* HfO$_{2}$ (amorphous, 6.7 surface F per nm²), Hf atom (bonded to 4 N, and to F of the surface) of intact adsorbed Hf(NMe2)4, coverage 0.84 per nm²: PBEsol ΔSCF on r2SCAN+rVV10 geometries (remark: its lab check passed, but had no case like this; one small patch, and a learned potential made the glass; the surface is metastable, as it has a lower form; its calibration, in a metal, may not carry over; less sure for a transition metal in a compound) Hf 4f7/2 core-level binding energy (CLBE, from the surface's pre-adsorption vacuum level, aligned to one measured peak) 21.31 eV